Compound  Space group  System  Theory  Result
SnNiLaSi(001) slab  Cmcm  8.6 Å thick film  r²SCAN  average nearest-neighbour interatomic distance 2.575 Å; film thickness (nucleus to nucleus) 7.225 Å; min. internuclear distance 2.247 Å
Al5As3Sb2(010) slab  Cm  4.2 Å thick film  HSE  average nearest-neighbour interatomic distance 2.440 Å; film thickness (nucleus to nucleus) 3.105 Å; min. internuclear distance 2.386 Å
FeSr2BaO5(010) slab  Immm  11.7 Å thick film  r²SCAN  average nearest-neighbour interatomic distance 2.127 Å; film thickness (nucleus to nucleus) 11.21 Å; min. internuclear distance 1.775 Å
ZnSnSbBi(11-20) slab  R3m  4.5 Å thick film  r²SCAN  average nearest-neighbour interatomic distance 2.710 Å; film thickness (nucleus to nucleus) 3.200 Å; min. internuclear distance 2.690 Å
GeTe2(110) slab  I-42d  20.5 Å thick film  GGA-PBEsol  average nearest-neighbour interatomic distance 2.631 Å; film thickness (nucleus to nucleus) 19.24 Å; min. internuclear distance 2.599 Å
Ga2Sr2BaSi2  -  (010) slab, ~12 Å thick, indexed on the ordered crystal's axes, outermost Ba replaced by La  GGA-PBEsol  average nearest-neighbour interatomic distance 2.810 Å; thickness between the outermost atoms 9.823 Å; nearest-neighbour distance from a substitution site to the rest of the slab 3.118 Å
BaPdO3  C2/m  (100) surface, 4.9 Å film  HSE  average nearest-neighbour interatomic distance 2.125 Å; film thickness (nucleus to nucleus) 2.998 Å; min. internuclear distance 2.000 Å
Cu2AuLa(11-20) slab  R3m  4.3 Å thick film  r²SCAN  average nearest-neighbour interatomic distance 2.600 Å; film thickness (nucleus to nucleus) 2.310 Å; min. internuclear distance 2.416 Å
FeMnSc2CGe2(010) slab  Cm  5.5 Å thick film  GGA-PBEsol  average nearest-neighbour interatomic distance 2.077 Å; film thickness (nucleus to nucleus) 3.965 Å; min. internuclear distance 1.741 Å
GeBiGaTe4  C2/m  sheet, 1 layer  r²SCAN+rVV10  average nearest-neighbour interatomic distance 2.852 Å; thickness between the outermost atoms 10.93 Å; unit-cell parameter a 4.141 Å; lattice parameter b 7.333 Å
ZnRhSr  -  (100) slab, ~9 Å thick, indexed on the ordered crystal's axes, outermost Rh replaced by Ru  GGA-PBEsol  average nearest-neighbour interatomic distance 2.688 Å; thickness between the outermost atoms 8.472 Å; nearest-neighbour distance from a substitution site to the rest of the slab 2.461 Å
Ag2S3(100) slab  Fdd2  9.0 Å thick film  r²SCAN  average nearest-neighbour interatomic distance 2.242 Å; film thickness (nucleus to nucleus) 8.117 Å; min. internuclear distance 2.022 Å
Ir2TaScCa  -  (100) slab, ca. 9 Å thick, outermost iridium exchanged for ruthenium  GGA-PBEsol  average nearest-neighbour interatomic distance 2.594 Å; thickness between the outermost atoms 6.802 Å; nearest-neighbour distance from a substitution site to the rest of the slab 2.342 Å
ZnBaSe2(101) slab  P42/m  4.3 Å thick film  HSE  average nearest-neighbour interatomic distance 2.556 Å; film thickness (nucleus to nucleus) 2.621 Å; min. internuclear distance 2.310 Å
MoV2O6(101) slab  P42/mnm  8.1 Å thick film  GGA-PBEsol  average nearest-neighbour interatomic distance 1.806 Å; film thickness (nucleus to nucleus) 7.736 Å; min. internuclear distance 1.725 Å
LiO  P-6m2  (11-20) surface, 4.7 Å film  HSE  average nearest-neighbour interatomic distance 1.686 Å; film thickness (nucleus to nucleus) 3.015 Å; min. internuclear distance 1.477 Å